Relaxed structures from a DFT study of a vacancy of Te in ZnTe (F-43m)

They can include metastable forms and reference structures, such as a clean host or a free molecule. Learned potentials proposed many of the starting structures, and made any amorphous part.

A periodic cell (Te127Zn128, charge +2), relaxed in DD-r2SCAN (12.7% exact exchange):
255
Lattice="-12.2229 12.2229 12.2229 12.2229 -12.2229 12.2229 12.2229 12.2229 -12.2229" pbc="T T T"
Zn 11.842 8.787 -8.787
Te 7.635 7.637 -7.636
Te 13.788 7.608 -7.608
Te 10.663 10.732 -7.607
Zn 6.102 6.104 -6.104
Zn 12.211 6.07 -6.07
Zn 9.125 9.156 -6.07
Te 7.637 4.581 -4.581
Te 13.757 4.57 -4.569
Te 4.583 7.641 -4.584
Te 10.692 7.637 -4.579
Te 7.625 10.701 -4.569
Te 4.582 13.75 -4.583
Zn 6.111 3.056 -3.056
Zn 18.325 3.063 -3.062
Zn 3.057 12.217 -3.058
Zn 6.118 15.27 -3.062
Zn 12.218 3.045 -3.045
Zn 9.16 6.104 -3.047
Zn 15.275 6.109 -3.044
Zn 6.101 9.163 -3.045
Zn 12.208 9.152 -3.027
Zn 9.164 12.22 -3.044
Te 1.565 1.559 -1.559
Te 7.646 1.531 -1.531
Te 13.751 1.525 -1.525
Te 19.858 1.53 -1.53
Te 4.587 4.59 -1.531
Te 10.696 4.584 -1.527
Te 16.806 4.583 -1.526
Te 7.639 7.641 -1.527
Te 13.751 7.636 -1.521
Te 4.581 10.696 -1.525
Te 10.691 10.696 -1.521
Te 7.638 13.751 -1.526
Te 4.586 16.803 -1.53
Zn 6.178 -0.012 0.012
Zn 12.227 -0.002 0.002
Zn 18.306 0.015 -0.014
Zn 3.043 3.123 0.012
Zn 9.178 3.058 0.003
Zn 15.272 3.058 -0.001
Zn 6.113 6.122 0.003
Zn 12.221 6.109 0.006
Zn 3.054 9.172 0.002
Zn 9.164 9.166 0.006
Zn 0.001 12.218 0.002
Zn 6.114 12.217 -0.001
Zn 3.07 15.25 -0.014
Zn 0.011 18.267 0.012
Te 7.678 -1.528 1.528
Te 13.75 -1.528 1.528
Te 19.823 -1.528 1.528
Te 10.701 1.531 1.528
Te 16.799 1.531 1.529
Te 4.615 1.559 1.491
Te 1.527 4.622 1.528
Te 7.653 4.597 1.522
Te 13.75 4.584 1.528
Te 4.587 7.646 1.528
Te 10.697 7.642 1.528
Te 1.527 10.695 1.528
Te 7.639 10.695 1.528
Te 4.587 13.744 1.529
Te 1.527 16.768 1.528
Te -1.56 1.559 1.566
Zn 6.178 -3.044 3.044
Zn 21.323 -0.012 3.044
Zn 0.012 3.122 3.044
Zn 3.043 18.267 3.044
Zn 12.227 -3.054 3.055
Zn 18.306 -3.071 3.071
Zn 9.195 0.015 3.071
Zn 15.274 -0.002 3.055
Zn 6.152 3.097 3.067
Zn 12.228 3.058 3.057
Zn 18.323 3.058 3.053
Zn 3.07 6.14 3.071
Zn 9.177 6.122 3.061
Zn 15.279 6.109 3.05
Zn 0.001 9.172 3.055
Zn 6.114 9.173 3.057
Zn 12.224 9.169 3.052
Zn -3.059 12.217 3.057
Zn 3.054 12.218 3.055
Zn 9.164 12.224 3.05
Zn -0.015 15.25 3.071
Zn 6.113 15.268 3.053
Zn 3.435 0.38 3.436
Te 7.646 -4.587 4.587
Te 13.751 -4.581 4.581
Te 4.615 -1.566 4.615
Te 10.701 -1.529 4.588
Te 16.799 -1.527 4.588
Te 7.643 1.53 4.586
Te 13.75 1.525 4.581
Te 19.855 1.531 4.587
Te 1.49 1.559 4.615
Te -1.532 4.59 4.587
Te 4.586 4.587 4.586
Te 10.695 4.583 4.583
Te 16.805 4.584 4.584
Te -4.585 7.641 4.584
Te 1.527 7.646 4.588
Te 7.638 7.639 4.583
Te 13.75 7.636 4.577
Te -1.526 10.696 4.581
Te 4.581 10.694 4.581
Te 10.691 10.694 4.577
Te 1.528 13.744 4.588
Te 7.639 13.749 4.584
Te -4.583 13.751 4.583
Te -1.531 16.803 4.586
Te 4.587 16.8 4.587
Zn 6.111 -6.112 6.112
Zn 12.218 -6.101 6.101
Zn 9.178 -3.053 6.114
Zn 15.272 -3.057 6.115
Zn 12.228 0.001 6.115
Zn 18.323 -0.003 6.114
Zn 15.283 3.045 6.101
Zn -3.056 3.056 6.112
Zn 9.175 3.063 6.119
Zn -6.105 6.104 6.103
Zn 0.003 6.122 6.114
Zn 6.118 6.12 6.119
Zn 12.226 6.109 6.101
Zn -3.046 9.163 6.101
Zn 3.057 9.173 6.115
Zn 9.164 9.17 6.101
Zn -0.002 12.217 6.115
Zn 6.101 12.227 6.101
Zn -3.063 15.27 6.119
Zn 3.052 15.268 6.114
Zn 3.043 -3.044 6.179
Zn 0.011 -0.012 6.179
Zn 6.152 0.011 6.153
Zn 3.067 3.097 6.153
Te 7.637 -7.637 7.637
Te 13.757 -7.625 7.626
Te 4.587 -4.587 7.646
Te 10.696 -4.584 7.64
Te 13.75 -1.528 7.64
Te -1.532 1.531 7.646
Te 4.586 1.53 7.643
Te 10.695 1.526 7.639
Te -4.582 4.581 7.637
Te 7.641 4.586 7.642
Te 13.744 4.57 7.626
Te -7.637 7.637 7.636
Te -1.528 7.641 7.64
Te 4.582 7.639 7.639
Te 10.691 7.636 7.633
Te -4.57 10.701 7.626
Te 1.527 10.695 7.64
Te 7.625 10.688 7.626
Te 4.583 13.749 7.64
Te -1.527 13.75 7.639
Te 1.527 -1.528 7.679
Te 7.653 -1.534 7.654
Te 1.521 4.597 7.654
Zn 12.211 -9.126 9.127
Zn 15.29 6.07 9.126
Zn -6.071 9.156 9.126
Zn 12.234 9.179 9.101
Zn 9.126 12.234 9.126
Zn 9.16 -6.103 9.161
Zn 15.275 -6.101 9.165
Zn 6.113 -3.053 9.179
Zn 12.221 -3.05 9.165
Zn 3.07 0.015 9.196
Zn 9.177 0.004 9.178
Zn 12.226 3.045 9.165
Zn 0.003 3.058 9.179
Zn 6.118 3.063 9.176
Zn -3.048 6.104 9.16
Zn 3.06 6.122 9.178
Zn 9.166 6.111 9.167
Zn 0.006 9.166 9.165
Zn 6.1 9.17 9.165
Zn -3.045 12.22 9.165
Zn 3.049 12.224 9.165
Te 10.692 -7.636 10.693
Te 7.639 -4.584 10.697
Te 13.751 -4.577 10.692
Te 4.587 -1.529 10.702
Te 10.697 -1.529 10.698
Te 1.527 1.531 10.702
Te 7.638 1.526 10.696
Te 13.75 1.521 10.692
Te -1.528 4.584 10.697
Te 4.582 4.583 10.696
Te 10.691 4.577 10.692
Te -4.58 7.637 10.693
Te 1.527 7.642 10.698
Te 7.632 7.636 10.692
Te 13.713 7.608 10.664
Te -7.608 10.732 10.664
Te -1.521 10.696 10.692
Te 4.576 10.694 10.692
Te 10.663 10.657 10.664
Zn 11.842 -11.843 11.843
Zn -8.787 8.787 11.843
Zn 9.126 -9.126 12.212
Zn 6.101 -6.101 12.219
Zn 12.208 -6.083 12.209
Zn 3.054 -3.054 12.228
Zn 9.164 -3.05 12.222
Zn 0.001 -0.002 12.228
Zn 6.114 0.001 12.229
Zn -3.046 3.045 12.219
Zn 9.164 3.045 12.226
Zn 3.057 3.058 12.229
Zn -6.071 6.07 12.212
Zn 0.006 6.109 12.222
Zn 6.1 6.109 12.226
Zn -3.028 9.152 12.209
Zn 3.051 9.169 12.225
Zn 9.1 9.179 12.235
Te 7.625 4.57 13.745
Te 10.663 7.608 13.714
Te 7.625 -7.625 13.758
Te 4.581 -4.581 13.752
Te 10.691 -4.577 13.752
Te 1.527 -1.528 13.751
Te 7.639 -1.528 13.751
Te -1.526 1.525 13.752
Te 4.581 1.525 13.751
Te 10.691 1.521 13.75
Te -4.57 4.57 13.758
Te 1.527 4.583 13.751
Te -7.608 7.608 13.789
Te -1.521 7.636 13.752
Te 4.576 7.636 13.75
Zn 9.164 -6.101 15.276
Zn 6.114 -3.057 15.273
Zn 3.054 -0.002 15.275
Zn 6.101 3.045 15.284
Zn -0.002 3.058 15.273
Zn -3.045 6.109 15.276
Zn 3.049 6.109 15.28
Zn 9.126 6.07 15.29
Te 4.587 -1.527 16.8
Te 1.528 1.531 16.8
Te -1.527 4.583 16.807
Te 4.583 4.584 16.805
Zn 3.07 -3.071 18.307
Zn -0.015 0.015 18.307
Zn 6.113 -0.003 18.324
Zn -3.063 3.063 18.326
Zn 3.052 3.058 18.324
Te 1.527 -1.528 19.824
Te -1.531 1.53 19.859
Te 4.586 1.531 19.856
Zn 3.043 -0.012 21.324

A periodic cell (Te127Zn128), relaxed in DD-r2SCAN (12.7% exact exchange):
255
Lattice="-12.2229 12.2229 12.2229 12.2229 -12.2229 12.2229 12.2229 12.2229 -12.2229" pbc="T T T"
Zn 11.908 8.863 -8.853
Te 10.672 10.742 -7.617
Te 7.645 13.758 -7.642
Zn 6.109 6.113 -6.111
Zn 9.15 9.168 -6.095
Te 7.641 4.587 -4.586
Te 10.699 7.64 -4.586
Te 7.634 10.703 -4.579
Te 4.579 19.863 -4.58
Zn 6.107 3.069 -3.051
Zn 9.166 6.113 -3.054
Zn 15.288 6.122 -3.063
Zn 6.109 9.167 -3.053
Zn 12.232 9.172 -3.06
Zn 9.178 12.227 -3.059
Zn 6.116 15.272 -3.061
Zn 18.359 3.045 -3.042
Zn 12.22 3.05 -3.045
Te 1.525 1.505 -1.456
Te 7.632 1.535 -1.525
Te 13.753 1.527 -1.522
Te 19.894 1.519 -1.513
Te 4.597 4.621 -1.541
Te 10.693 4.586 -1.525
Te 16.815 4.586 -1.534
Te 7.647 7.649 -1.528
Te 13.753 7.639 -1.53
Te 4.583 10.697 -1.528
Te 10.703 10.698 -1.531
Te 7.643 13.749 -1.529
Te 4.583 16.797 -1.528
Zn 12.22 0.004 0.009
Zn 18.344 0.007 0.001
Zn 6.107 0.05 0.05
Zn 3.09 3.073 -0.035
Zn 9.158 3.064 0.006
Zn 15.283 3.064 -0.003
Zn 0.011 6.108 0.012
Zn 6.118 6.126 0.005
Zn 12.223 6.115 0.001
Zn 3.055 9.167 0
Zn 9.176 9.173 0
Zn 6.12 12.216 -0.001
Zn 3.067 15.246 -0.011
Zn 0.015 18.282 0.016
Zn 6.134 18.305 -0.002
Zn 0.637 -0.079 0.638
Te 7.629 -1.525 1.531
Te 13.75 -1.53 1.528
Te 19.872 -1.525 1.525
Te -1.457 1.505 1.526
Te 4.512 1.505 1.53
Te 10.69 1.535 1.531
Te 16.81 1.535 1.525
Te 1.527 4.576 1.528
Te 7.619 4.576 1.534
Te 13.75 4.586 1.528
Te 4.584 7.648 1.533
Te 10.691 7.636 1.531
Te 1.527 10.699 1.528
Te 7.646 10.695 1.532
Te 13.75 10.692 1.528
Te 4.592 13.74 1.534
Te 1.527 16.76 1.528
Te 7.648 16.794 1.537
Te 4.605 19.836 1.562
Zn 2.416 -0.079 2.417
Zn 15.28 0.004 3.047
Zn 21.394 0.05 3.007
Zn 6.062 3.028 3.038
Zn 3.044 6.108 3.045
Zn 3.039 18.282 3.04
Zn 12.22 -3.055 3.06
Zn 6.069 -2.976 3.11
Zn 9.157 0.007 3.055
Zn -0.036 3.073 3.091
Zn 12.218 3.064 3.059
Zn 18.342 3.064 3.051
Zn 9.154 6.106 3.057
Zn 15.277 6.115 3.055
Zn -0.001 9.167 3.056
Zn 6.114 9.169 3.064
Zn 12.218 9.168 3.058
Zn 3.067 12.21 3.068
Zn 9.173 12.222 3.061
Zn -0.012 15.246 3.067
Zn 6.118 15.265 3.066
Te 4.367 -1.435 4.368
Te 1.529 1.505 4.512
Te 7.613 -4.564 4.573
Te 13.747 -4.587 4.587
Te 10.686 -1.527 4.58
Te 16.809 -1.524 4.575
Te 7.607 1.519 4.569
Te 13.748 1.527 4.578
Te -1.543 4.621 4.598
Te 4.576 4.587 4.577
Te 10.685 4.586 4.591
Te 16.807 4.586 4.582
Te 1.532 7.648 4.585
Te 7.644 7.646 4.595
Te 13.747 7.639 4.587
Te -1.529 10.697 4.584
Te 4.608 10.702 4.609
Te 10.698 10.696 4.592
Te 1.533 13.74 4.593
Te 7.651 13.746 4.599
Te -1.528 16.797 4.584
Te 4.587 16.802 4.588
Te 1.561 19.836 4.606
Te -4.581 19.863 4.58
Zn 5.977 -0.041 5.978
Zn 6.115 -6.103 6.116
Zn 12.222 -6.116 6.124
Zn 15.278 -3.05 6.102
Zn 3.109 -2.976 6.07
Zn 9.148 -3.049 6.11
Zn 0.049 0.05 6.107
Zn 12.217 -0.001 6.105
Zn 18.337 0.005 6.1
Zn 3.037 3.028 6.063
Zn 9.141 3.045 6.098
Zn -3.052 3.069 6.108
Zn 15.281 3.05 6.101
Zn -6.112 6.113 6.11
Zn 0.004 6.126 6.119
Zn 6.105 6.11 6.106
Zn 12.213 6.122 6.119
Zn -3.054 9.167 6.11
Zn 3.063 9.169 6.115
Zn 9.168 9.174 6.131
Zn 15.268 9.172 6.116
Zn -0.002 12.216 6.121
Zn -3.062 15.272 6.117
Zn 3.066 15.265 6.119
Zn -0.003 18.305 6.134
Zn 6.156 12.211 6.157
Te 7.641 -7.637 7.642
Te 4.572 -4.564 7.614
Te 10.684 -4.577 7.634
Te 16.807 -4.574 7.631
Te 1.53 -1.525 7.629
Te 7.571 -1.511 7.571
Te 13.746 -1.528 7.632
Te -1.526 1.535 7.633
Te 4.568 1.519 7.607
Te 10.679 1.523 7.627
Te 16.807 1.526 7.635
Te -4.587 4.587 7.642
Te 1.533 4.576 7.62
Te 7.636 4.586 7.637
Te 13.741 4.571 7.63
Te -1.529 7.649 7.648
Te 4.594 7.646 7.645
Te -4.58 10.703 7.635
Te 1.531 10.695 7.647
Te -1.53 13.749 7.644
Te -7.643 13.758 7.646
Te 1.536 16.794 7.649
Te 13.745 -7.646 7.659
Te 10.706 7.659 7.665
Te 7.707 10.712 7.708
Te 4.598 13.746 7.652
Zn 6.11 -3.049 9.149
Zn 9.122 -0.011 9.123
Zn 6.098 3.045 9.142
Zn 15.28 6.082 9.145
Zn 12.241 -9.194 9.216
Zn 9.173 -6.113 9.174
Zn 15.273 -6.097 9.16
Zn 12.214 -3.054 9.164
Zn 3.054 0.007 9.157
Zn 15.279 -0.007 9.158
Zn 12.212 3.042 9.16
Zn 0.005 3.064 9.159
Zn -3.055 6.113 9.167
Zn 3.056 6.106 9.155
Zn 9.162 6.12 9.163
Zn -6.096 9.169 9.151
Zn 0 9.173 9.177
Zn 6.13 9.174 9.169
Zn 12.168 9.247 9.21
Zn -3.06 12.228 9.179
Zn 3.061 12.222 9.174
Zn 9.3 12.183 9.301
Te 10.701 -7.636 10.702
Te 7.633 -4.577 10.685
Te 13.745 -4.574 10.694
Te 4.579 -1.527 10.687
Te 10.669 -1.521 10.67
Te 1.53 1.534 10.691
Te 7.627 1.523 10.68
Te 13.745 1.517 10.687
Te -1.526 4.586 10.694
Te 4.59 4.586 10.686
Te 10.691 4.579 10.691
Te -4.587 7.64 10.7
Te 1.53 7.636 10.692
Te 13.716 7.613 10.673
Te 7.664 7.658 10.706
Te -7.617 10.742 10.673
Te -1.532 10.699 10.704
Te 4.591 10.696 10.699
Te 10.91 10.788 10.911
Zn -8.854 8.864 11.91
Zn 9.215 -9.194 12.241
Zn 6.124 -6.116 12.223
Zn 3.06 -3.055 12.221
Zn 9.163 -3.054 12.215
Zn 0.008 0.004 12.221
Zn 6.104 -0.001 12.218
Zn 12.211 -0.013 12.212
Zn -3.046 3.05 12.22
Zn 9.159 3.042 12.213
Zn 3.058 3.064 12.218
Zn 0 6.115 12.224
Zn 6.118 6.122 12.213
Zn -3.061 9.172 12.233
Zn 3.057 9.168 12.219
Zn 9.209 9.247 12.169
Te 7.658 -7.646 13.746
Te 4.586 -4.587 13.748
Te 10.693 -4.574 13.746
Te 7.632 -1.528 13.747
Te 4.577 1.527 13.749
Te 10.686 1.517 13.746
Te 7.629 4.571 13.742
Te 4.586 7.639 13.748
Te 10.672 7.613 13.717
Te -1.523 1.527 13.753
Te 1.527 4.586 13.751
Te -1.531 7.639 13.754
Zn 9.159 -6.097 15.275
Zn 6.101 -3.05 15.279
Zn 3.046 0.004 15.281
Zn 9.157 -0.007 15.28
Zn -0.003 3.064 15.284
Zn 6.1 3.05 15.282
Zn -3.064 6.122 15.289
Zn 3.054 6.115 15.278
Zn 9.144 6.082 15.281
Zn 6.115 9.172 15.269
Te 7.63 -4.574 16.808
Te 4.574 -1.524 16.81
Te 1.525 1.535 16.811
Te 7.634 1.526 16.808
Te -1.535 4.586 16.816
Te 4.581 4.586 16.808
Zn 0 0.007 18.345
Zn 6.099 0.005 18.338
Zn 3.05 3.064 18.343
Zn -3.043 3.045 18.36
Te 1.524 -1.525 19.873
Te -1.514 1.519 19.895
Zn 3.006 0.05 21.395

A periodic cell (Te127Zn128, charge +2), relaxed in r2SCAN:
255
Lattice="-12.2286 12.2286 12.2286 12.2286 -12.2286 12.2286 12.2286 12.2286 -12.2286" pbc="T T T"
Zn 11.849 8.792 -8.792
Te 7.638 7.64 -7.64
Te 13.795 7.611 -7.611
Te 10.668 10.738 -7.611
Zn 6.105 6.107 -6.107
Zn 12.217 6.075 -6.074
Zn 9.132 9.16 -6.074
Te 7.64 4.583 -4.583
Te 13.763 4.572 -4.572
Te 4.585 7.644 -4.586
Te 10.697 7.64 -4.581
Te 7.629 10.706 -4.572
Te 4.584 13.757 -4.585
Zn 6.114 3.057 -3.057
Zn 18.334 3.064 -3.064
Zn 3.058 12.223 -3.06
Zn 6.121 15.277 -3.064
Zn 12.223 3.047 -3.047
Zn 9.164 6.107 -3.048
Zn 15.282 6.112 -3.046
Zn 6.104 9.167 -3.047
Zn 12.213 9.156 -3.029
Zn 9.169 12.225 -3.046
Te 1.567 1.56 -1.56
Te 7.65 1.532 -1.532
Te 13.757 1.526 -1.526
Te 19.867 1.531 -1.531
Te 4.589 4.593 -1.532
Te 10.701 4.586 -1.528
Te 16.814 4.585 -1.527
Te 7.643 7.644 -1.528
Te 13.757 7.639 -1.521
Te 4.583 10.7 -1.526
Te 10.696 10.701 -1.521
Te 7.642 13.757 -1.527
Te 4.588 16.81 -1.531
Zn 6.181 -0.012 0.012
Zn 12.233 -0.002 0.002
Zn 18.314 0.015 -0.015
Zn 3.045 3.124 0.012
Zn 9.182 3.059 0.004
Zn 15.279 3.06 -0.001
Zn 6.116 6.125 0.004
Zn 12.227 6.111 0.006
Zn 3.055 9.176 0.002
Zn 9.168 9.17 0.006
Zn 0.001 12.224 0.002
Zn 6.117 12.223 -0.001
Zn 3.072 15.258 -0.015
Zn 0.012 18.276 0.012
Te 7.682 -1.529 1.529
Te 13.757 -1.529 1.529
Te 19.831 -1.529 1.529
Te 10.707 1.532 1.528
Te 16.807 1.532 1.53
Te 4.617 1.56 1.491
Te 1.528 4.626 1.529
Te 7.656 4.599 1.523
Te 13.757 4.586 1.529
Te 4.589 7.65 1.528
Te 10.702 7.645 1.529
Te 1.528 10.7 1.529
Te 7.643 10.7 1.529
Te 4.589 13.75 1.53
Te 1.528 16.774 1.529
Te -1.561 1.56 1.567
Zn 6.181 -3.045 3.046
Zn 21.333 -0.012 3.046
Zn 0.012 3.124 3.046
Zn 3.045 18.276 3.046
Zn 12.233 -3.056 3.056
Zn 18.314 -3.072 3.073
Zn 9.199 0.015 3.073
Zn 15.281 -0.002 3.056
Zn 6.154 3.097 3.069
Zn 12.234 3.06 3.059
Zn 18.332 3.059 3.054
Zn 3.072 6.142 3.073
Zn 9.181 6.124 3.062
Zn 15.287 6.111 3.052
Zn 0.001 9.176 3.056
Zn 6.117 9.177 3.059
Zn 12.23 9.173 3.053
Zn -3.06 12.223 3.059
Zn 3.055 12.224 3.056
Zn 9.168 12.23 3.052
Zn -0.015 15.258 3.073
Zn 6.116 15.275 3.054
Zn 3.436 0.379 3.437
Te 7.649 -4.589 4.59
Te 13.757 -4.583 4.584
Te 4.617 -1.567 4.618
Te 10.707 -1.529 4.59
Te 16.807 -1.528 4.59
Te 7.647 1.531 4.589
Te 13.756 1.526 4.584
Te 19.864 1.532 4.59
Te 1.49 1.56 4.618
Te -1.533 4.593 4.59
Te 4.588 4.59 4.589
Te 10.7 4.585 4.585
Te 16.813 4.586 4.586
Te -4.587 7.644 4.586
Te 1.528 7.65 4.59
Te 7.642 7.643 4.585
Te 13.756 7.639 4.579
Te -1.527 10.7 4.584
Te 4.583 10.7 4.584
Te 10.696 10.699 4.579
Te -4.586 13.757 4.585
Te 1.529 13.75 4.59
Te 7.643 13.756 4.586
Te -1.532 16.81 4.589
Te 4.589 16.807 4.59
Zn 6.114 -6.115 6.115
Zn 12.223 -6.104 6.105
Zn 9.182 -3.054 6.117
Zn 15.279 -3.059 6.118
Zn 12.234 0.001 6.118
Zn 18.332 -0.004 6.117
Zn 15.29 3.047 6.105
Zn -3.058 3.057 6.115
Zn 9.18 3.064 6.122
Zn -6.108 6.107 6.106
Zn 0.003 6.125 6.117
Zn 6.121 6.123 6.122
Zn 12.232 6.112 6.104
Zn -3.047 9.167 6.105
Zn 3.058 9.177 6.118
Zn 9.169 9.175 6.104
Zn -0.002 12.223 6.118
Zn 6.104 12.233 6.105
Zn -3.065 15.277 6.122
Zn 3.053 15.275 6.117
Zn 3.045 -3.045 6.182
Zn 0.012 -0.012 6.182
Zn 6.154 0.012 6.154
Zn 3.068 3.097 6.154
Te 7.64 -7.641 7.641
Te 13.763 -7.629 7.63
Te 10.701 -4.585 7.644
Te 13.757 -1.529 7.643
Te 4.588 1.531 7.648
Te 10.7 1.527 7.643
Te -4.584 4.583 7.641
Te 7.645 4.588 7.646
Te 13.751 4.572 7.63
Te -7.641 7.64 7.639
Te -1.529 7.644 7.644
Te 4.584 7.643 7.643
Te 10.696 7.639 7.636
Te -4.573 10.706 7.63
Te 1.528 10.7 7.643
Te 7.629 10.694 7.63
Te -1.528 13.757 7.643
Te 4.585 13.756 7.644
Te 4.589 -4.589 7.65
Te 1.528 -1.529 7.683
Te 7.656 -1.535 7.657
Te -1.533 1.532 7.65
Te 1.522 4.599 7.657
Zn 12.217 -9.132 9.132
Zn 15.297 6.075 9.132
Zn -6.075 9.16 9.132
Zn 12.24 9.183 9.105
Zn 9.132 12.24 9.132
Zn 9.164 -6.106 9.165
Zn 15.282 -6.104 9.17
Zn 6.116 -3.054 9.183
Zn 12.227 -3.051 9.169
Zn 3.072 0.015 9.2
Zn 9.181 0.005 9.182
Zn 12.232 3.046 9.17
Zn 0.003 3.059 9.183
Zn 6.121 3.064 9.18
Zn -3.049 6.107 9.165
Zn 3.062 6.124 9.182
Zn 9.171 6.114 9.172
Zn 0.006 9.17 9.169
Zn 6.103 9.175 9.17
Zn -3.047 12.225 9.17
Zn 3.051 12.23 9.169
Te 10.697 -7.639 10.698
Te 7.643 -4.585 10.702
Te 13.758 -4.579 10.697
Te 4.589 -1.529 10.708
Te 10.702 -1.529 10.703
Te 1.527 1.532 10.708
Te 7.642 1.527 10.701
Te 13.756 1.521 10.697
Te -1.529 4.586 10.702
Te 4.584 4.585 10.701
Te 10.696 4.579 10.697
Te -4.582 7.64 10.698
Te 1.528 7.645 10.703
Te 7.635 7.639 10.697
Te 13.718 7.611 10.669
Te -7.612 10.738 10.669
Te -1.522 10.701 10.697
Te 4.578 10.699 10.697
Te 10.668 10.661 10.669
Zn 11.849 -11.85 11.85
Zn -8.793 8.792 11.85
Zn 9.131 -9.132 12.217
Zn 6.104 -6.104 12.224
Zn 12.213 -6.086 12.214
Zn 3.055 -3.056 12.233
Zn 9.168 -3.051 12.228
Zn 0.001 -0.002 12.234
Zn 6.117 0.001 12.235
Zn -3.047 3.047 12.224
Zn 9.169 3.046 12.233
Zn 3.058 3.06 12.235
Zn -6.075 6.075 12.217
Zn 0.006 6.111 12.228
Zn 6.103 6.112 12.233
Zn -3.029 9.156 12.214
Zn 3.052 9.173 12.231
Zn 9.104 9.183 12.241
Te 10.668 7.611 13.719
Te 7.629 -7.629 13.764
Te 4.583 -4.583 13.758
Te 10.696 -4.579 13.758
Te 1.528 -1.529 13.758
Te 7.643 -1.529 13.758
Te -1.527 1.526 13.758
Te 4.583 1.526 13.757
Te 10.696 1.521 13.757
Te -4.573 4.572 13.764
Te 1.528 4.586 13.758
Te 7.629 4.572 13.752
Te -7.612 7.611 13.796
Te -1.522 7.639 13.758
Te 4.578 7.639 13.757
Zn 9.169 -6.104 15.283
Zn 6.117 -3.059 15.28
Zn 3.055 -0.002 15.282
Zn 6.104 3.047 15.291
Zn -0.002 3.06 15.28
Zn -3.047 6.112 15.283
Zn 3.051 6.111 15.288
Zn 9.132 6.075 15.298
Te 4.589 -1.528 16.808
Te 1.529 1.532 16.808
Te -1.528 4.585 16.814
Te 4.585 4.586 16.814
Zn 3.072 -3.072 18.315
Zn -0.015 0.015 18.315
Zn 6.116 -0.004 18.333
Zn -3.065 3.064 18.335
Zn 3.053 3.059 18.333
Te 1.528 -1.529 19.832
Te -1.532 1.531 19.868
Te 4.589 1.532 19.865
Zn 3.045 -0.012 21.333
